According to DFT-r2SCAN, orthorhombic ordered Zr0.5Ti0.5Pd2 (Cmcm, No. 63) has a minimum Ti–Pd interatomic distance of 2.63 angstrom, a minimum Zr–Pd interatomic distance of 2.76 angstrom and a closest Pd–Pd contact distance of 2.79 angstrom.
At the DFT-r2SCAN level, rhombohedral Y2Mg17 (R-3m, No. 166) shows a closest Mg–Mg contact distance of 2.90 angstrom and a minimum Y–Mg interatomic distance of 3.49 angstrom.
At the DFT-r2SCAN level, cubic Sc2WH6 (Fm-3m, No. 225) shows a minimum W–H interatomic distance of 1.80 angstrom and a minimum Sc–H interatomic distance of 2.41 angstrom.
At the r2SCAN+U level, NiMn3(PO4)4 (Pm) shows a minimum P–O interatomic distance of 1.49 angstrom, a minimum Mn–O interatomic distance of 1.87 angstrom and a minimum Ni–O interatomic distance of 1.93 angstrom.